Interstitial B in BN (space group F-43m) (charge -1, Cs but nearly C2v symmetry) was studied in r2SCAN, where its B-N bond distance at the defect site equals 1.318 Å and its net spin magnetic moment equals 0 μ_B.